Calculated properties

interstitial H near the interface of amorphous La2O3 on amorphous SiO2, 1.6 Å into the amorphous La2O3 from interface 2, bonded to 1 La + 1 O at charge +1, bonded to 4 La at charge -1; DFT-r2SCAN (remark: one site in one model; includes a wider rearrangement of the stack; not converged with the cell's size; its depth differs with its charge; the same calculation in HSE06 missed its lab check); +1/-1 trap level above the valence band edge of amorphous La2O3: 2.46 eV
near-interface oxygen vacancy in a-La2O3/a-HfO2, 3.2 Å into the amorphous HfO2 from interface 1, at a site bonded to 4 Hf; TASK (remark: one site in one model; the defect moves or rebonds away from this site; not converged with the cell's size; a lower structure may be missing; the same calculation in HSE06 missed its lab check); +2/0 trap level above the valence band edge of amorphous La2O3: 3.49 eV